formula	method	remark	calculated E$_{Tauc}$ [eV]	n (λ = 633 nm)
a-ZnO-SnO$_{2}$-WO$_{3}$ (34 mol% SnO$_{2}$ and 13 mol% WO$_{3}$, balance ZnO)	r2SCAN with HSE06's shift	a learned potential made the glass	3.055	2.045
a-Hf$_{0.47}$Zr$_{0.4}$Ti$_{0.13}$O$_{2}$	r2SCAN with HSE06's shift	a learned potential made the glass	4.392	2.211
a-SiO$_{2}$-MgO-Li$_{2}$O (42.1 mol% MgO and 5.3 mol% Li$_{2}$O, balance SiO$_{2}$)	r2SCAN with HSE06's shift	a learned potential made the glass	5.996	1.565
a-Si$_{0.51}$Al$_{0.49}$O$_{x}$N$_{y}$ (N/(N+O) = 0.29)	r2SCAN with HSE06's shift	a learned potential made the glass	5.442	1.724